Computed values

Calculations on Ga-site Mn in β-gallia (charge -1, spin 5/2, on the Ga site with 6 O at a mean 2.00 Å, about Cs symmetry, nucleus: Mn with 6 O at 2.06 to 2.25 Å, part of the defect and with the most spin) with PBEsol on HSE06 geometries (remark: transition-metal guests' couplings missed their lab check; the orbital term is left out, and may be large) yield an isotropic part of the manganese-55 hyperfine interaction of -129 MHz and a ⁵⁵Mn anisotropic hyperfine coupling b (A∥ = a + 2b) of -0.14 MHz.